First-principles data

DFT (PBEsol) run on CuLuBaSe3 (Cmcm) finished: harmonic mean of the directional hole effective masses = 0.396 m_0, GH = 29.40 GPa, Young's modulus (Voigt–Reuss–Hill average) = 74.56 GPa, polycrystalline Poisson's ratio ν (Hill average) = 0.268, speed of sound (longitudinal, polycrystalline) = 3.632 km/s
mTASK run on ZnZrO3 (R3c) (remark: doubtful) finished: harmonic mean of the directional hole effective masses = 3.135 m_0
DFT (r2SCAN) run on SnSi4C5 (I-4m2) (remark: doubtful) finished: harmonic mean of the directional hole effective masses = 0.517 m_0
rSCAN run on Ga2CuAsS2 (I-4m2) finished: harmonic mean of the directional hole effective masses = 0.243 m_0
DFT (r2SCAN) run on Pb2MgN6C6O6 (R-3) finished: harmonic mean of the directional hole effective masses = 1.927 m_0
DFT (r2SCAN) run on La3AsO6 (R-3) finished: harmonic mean of the directional hole effective masses = 2.626 m_0, highest zone-center phonon frequency of the computed cell = 489.1 cm^-1
DFT (PBEsol) run on Al2ScIn2N5 (R3m) finished: harmonic mean of the directional hole effective masses = 0.639 m_0, GH = 61.53 GPa, Young's modulus (Voigt–Reuss–Hill average) = 163.4 GPa, C11 = 262.8 GPa, C12 = 108.3 GPa
vdW-DF-cx run on BaCaLa2O5 (Immm) (remark: doubtful) finished: harmonic mean of the directional hole effective masses = 0.964 m_0
DFT (r2SCAN) run on K2Sb2SSe3 (P1) finished: harmonic mean of the directional hole effective masses = 1.078 m_0
r2SCAN+D3(BJ) run on GdHBr2 (P63/mmc) finished: harmonic mean of the directional hole effective masses = 0.979 m_0, GH = 17.90 GPa, Young's modulus (Voigt–Reuss–Hill average) = 44.35 GPa, C11 = 98.83 GPa, C12 = 23.02 GPa, C13 = 7.18 GPa
DFT (r2SCAN) run on Ca4PBiBrCl (P2/m) finished: harmonic mean of the directional hole effective masses = 0.464 m_0, highest zone-center phonon frequency of the computed cell = 260.6 cm^-1
vdW-DF run on Mo2HfO8 (P-3m1) (remark: doubtful: it relaxed to a cell whose proportions differ from the given one's by over 8%) finished: harmonic mean of the directional hole effective masses = 3.073 m_0
hybrid DFT (HSE06) run on W2YCsO8 (P-3m1) (remark: doubtful) finished: harmonic mean of the directional hole effective masses = 3.364 m_0
DFT (PBEsol) run on AuSr2O2I (R-3m) (remark: doubtful) finished: harmonic mean of the directional hole effective masses = 6.011 m_0
DFT (PBEsol) run on CuAlI4 (I-4) (remark: doubtful) finished: harmonic mean of the directional hole effective masses = 0.936 m_0
r2SCAN+D3(BJ)-ATM run on NbTe2Br2 (P-1) finished: harmonic mean of the directional hole effective masses = 1.553 m_0
r2SCAN+rVV10 run on CoCuS2 (P2_1/m) finished: harmonic mean of the directional hole effective masses = 1.038 m_0
r2SCAN+D3(BJ) run on ZnCuCl3 (Cmc2_1) (remark: doubtful) finished: harmonic mean of the directional hole effective masses = 5.677 m_0
DFT (r2SCAN) run on BiLuO4 (C2/c) finished: harmonic mean of the directional hole effective masses = 2.967 m_0
DFT (PBEsol) run on Sr4OSe3 (P4/mmm) finished: harmonic mean of the directional hole effective masses = 0.458 m_0, GH = 31.17 GPa, Young's modulus (Voigt–Reuss–Hill average) = 76.82 GPa, C11 = 85.66 GPa, C12 = 36.98 GPa
DFT (r2SCAN) run on Al3YSc2N6 (P3m1) finished: harmonic mean of the directional hole effective masses = 0.458 m_0
AK13 run on Rb2Na2SSe (P4mm) (remark: doubtful) finished: harmonic mean of the directional hole effective masses = 2.990 m_0
mTASK run on KLiGeCl6 (F-43m) (remark: doubtful) finished: harmonic mean of the directional hole effective masses = 1.631 m_0
DFT (PBEsol) run on In2SMoO8 (Cmmm) finished: harmonic mean of the directional hole effective masses = 0.375 m_0, GH = 79.79 GPa, Young's modulus (Voigt–Reuss–Hill average) = 205.3 GPa, polycrystalline Poisson's ratio ν (Hill average) = 0.286, speed of sound (longitudinal, polycrystalline) = 6.635 km/s
hybrid DFT (HSE06) run on In3AlO6 (R3) (remark: doubtful) finished: harmonic mean of the directional hole effective masses = 1.536 m_0
r2SCAN+D3(BJ)-ATM+SOC run on AuLi4I2Cl (P2/m) (remark: doubtful) finished: harmonic mean of the directional hole effective masses = 0.559 m_0
DFT-LDA run on TlMgSbCl6 (P312) finished: harmonic mean of the directional hole effective masses = 2.729 m_0
DFT-LDA run on PtTiHfS6 (P3m1) (remark: doubtful: the gap is so narrow that the bands may be inverted) finished: harmonic mean of the directional hole effective masses = 1.004 m_0
DFT (r2SCAN) run on Al2In2P3Sb (Pmm2) (remark: doubtful) finished: harmonic mean of the directional hole effective masses = 0.340 m_0
hybrid DFT (HSE06) run on ZrTi3S8 (R-3m) finished: harmonic mean of the directional hole effective masses = 0.318 m_0
LAK run on HgCd2SSe2 (P3m1) finished: harmonic mean of the directional hole effective masses = 0.193 m_0
DFT (r2SCAN) run on Fe2SrS4 (I4/m) finished: harmonic mean of the directional hole effective masses = 1.364 m_0, largest atomic spin magnetic moment = 3.298 μB